With r²SCAN+rVV10, we obtain for the (001) surface of Sr2SiTe2S2 (P21/m) (ending in Sr over Te and 2 S, from the bulk band edges) an electron affinity of 2.3 eV.
Calculations on half-Heusler titanium nickel tin(100) surface (top layer TiSn, then Ni, from the bulk band edges) with hybrid DFT (HSE06) yield an electron affinity of 4.1 eV.
With hybrid DFT (HSE06), we obtain for a (001) slab of claudetite II (arsenic(III) oxide) (#14) (top layer AsO, then AsO and O, from the bulk band edges) an electron affinity of 2.1 eV.
Calculations on a (110) slab of Ag2ZnI4 (silver tetraiodozincate) (#31) (top layer I, then AgI, from the bulk band edges) with r²SCAN+rVV10 yield an electron affinity of 3.6 eV.
Calculations on the (0001) surface of CaAl2Ge2O8 (P-3) (ending in half a plane of Ca over 3 O, from the bulk band edges) with DFT (r2SCAN) yield an electron affinity of 1.2 eV.
With hybrid DFT (HSE06), we obtain for MnSrBaSe3(101) surface (#62) (top layer Sr, then 2 Se and BaSe, from the bulk band edges) an electron affinity of 1.3 eV.
Calculations on the (010) surface of Mg3V2O8 (Cmce) (ending in half a plane of MgO2 over VO2, from the bulk band edges) with DFT (r2SCAN) yield an electron affinity of 5.1 eV.
With r²SCAN+rVV10, we obtain for the (331) surface of antifluorite K2PtCl6 (Fm-3m) (ending in 2 Cl (out of KCl3) over KCl (out of KCl3) and Pt, from the bulk band edges) an electron affinity of 5.4 eV.